DFT results

formula, system, functional, remark, E_ad (negative values indicate attraction to the surface) [eV]
bis(bis(trimethylsilyl)amido)germanium adsorbed on α-cristobalite SiO2(101) with 4.9 single silanols per nm², "coverage 0.61 per nm², intact", r2SCAN+rVV10, this method missed its lab check, -0.93
"B(OEt)3 adsorbed on hydroxylated α-Al2O3(0001), with 15.3 bridging OH per nm²", "adsorbed as the whole molecule, 0.73 per square nanometre", rev-vdW-DF2//r2SCAN+rVV10, not checked against measurements, -0.89